DFT results

A neutral O vacancy (4-fold site) in SnSiO4 [Cmmm] (24-atom cell, from the pure elements) was studied in GGA-PBEsol, where its formation energy equals 3.67 eV.

Within GGA-PBEsol, a neutral vacancy on the ruthenium sublattice in NbRuCuAl [Pmmm] (vs. pure elements, 32 atoms/cell) is found to have a formation energy of 1.76 eV.